Calculated properties

1. Sc2Al3BN6 in P3m1: DFT-PBE a-axis length 3.192 angstrom, cell parameter along the c axis 15.28 angstrom, calculated density 3.273 g/cc, avg. NN distance r$_{NN}$ 1.848 angstrom
2. InYN$_{2}$ in P4/mmm: DFT-PBE a-axis length 3.411 angstrom, cell parameter along the c axis 4.825 angstrom, calculated density 6.853 g/cc, avg. NN distance r$_{NN}$ 2.412 angstrom